SevenNet-l3i5 (machine-learned potential) predicts that KZnCl3 [Pm-3m] has a bulk modulus K of 34 GPa.
r²SCAN predicts that TaNi2 [Fd-3m] has a Poisson's ratio from the Hill-averaged bulk and shear moduli of 0.310, a longitudinal acoustic velocity (polycrystalline average) of 5.453 km/s, a polycrystalline transverse sound velocity of 2.863 km/s and a θD from the mean sound velocity of 409.6 K.
PET-MAD-S 1.6 (machine-learned potential) predicts that Bi3Zn2Mg2Rb [R-3m] (remark: without LO-TO splitting) has a highest phonon wavenumber at q = 0 (without LO–TO splitting) of 295 cm-1.
r²SCAN predicts that Cs2TiCl4IBr [I4mm] has a heat of formation of -1.98 eV per atom.